DFT results

| Compound | Symmetry | System | Functional | net spin magnetisation per cell [Bohr magnetons] | Maximum spin magnetic moment on a single atom [Bohr magnetons] |
|---|---|---|---|---|---|
| BaWN3 | P1 | C substituting for N (site 5 of 6), 1 in 18 | AM05 | 0.996 | 0.369 |